Computed values

r2SCAN+rVV10 predicts that the reaction O-H* + HfCl4 → O-HfCl3* + HCl at a full inhibitor layer of tris(dimethylamino)(methyl)silane (bound by SiMe(NMe2)3 + H* → SiC5H15N2* + C2H7N; 1.4 per nm²), less one molecule per cell, on amorphous SiO2 with 4.1 OH per nm² (1.45 nm² cell) (remark: one patch of a glass that a learned potential made; the slab has a lower form) has a Bader net atomic charge of the reacting O at the saddle point of -1.49 e, a Bader net atomic charge of the reacting H at the saddle point of 0.47 e, a Bader net atomic charge of the reacting Hf at the saddle point of 2.55 e and a Bader net atomic charge of the reacting Cl at the saddle point of -0.52 e.

r2SCAN+rVV10 predicts that the reaction O-[C5H13O2Si]* + Hf(MeCp)2Me(OMe) → O-Hf(MeCp)2(OMe)* + [C5H13O2Si]Me* (Hf(MeCp)2Me(OMe) = methoxo(methyl)bis(methylcyclopentadienyl)hafnium) at a full inhibitor layer of trimethoxy(propyl)silane (bound by Si(nPr)(OMe)3 + H* → SiC5H13O2* + CH4O; 2.5 per nm²), less one molecule per cell, on a-HfO$_2$ (6.7 OH/nm²) (lateral cell area: 1.19 nm²) (remark: a spectator ligand has slipped on or left its metal; an unconfirmed saddle; one patch of a glass that a learned potential made) has a Bader net atomic charge of the reacting O at the saddle point of -1.50 e, a Bader net atomic charge of the reacting Si at the saddle point of 3.15 e, a Bader net atomic charge of the reacting Hf at the saddle point of 2.44 e and a Bader net atomic charge of the reacting C at the saddle point of -0.51 e.

r2SCAN+rVV10 predicts that the reaction O-H* + AlMe3 → O-AlMe2* + CH4 (AlMe3 = trimethylaluminium) at a full inhibitor layer of bis(dimethylamino)dimethylsilane (bound by SiMe2(NMe2)2 + H* → SiC4H12N* + C2H7N; 1.8 per nm²), less one molecule per cell, on a-Al$_2$O$_3$ (7.2 OH/nm²) (lateral cell area: 1.11 nm²) (remark: one patch of a glass that a learned potential made; the slab has a lower form) has a Bader net atomic charge of the reacting O at the saddle point of -1.59 e, a Bader net atomic charge of the reacting H at the saddle point of 0.44 e, a Bader net atomic charge of the reacting Al at the saddle point of 2.44 e and a Bader net atomic charge of the reacting C at the saddle point of -0.60 e.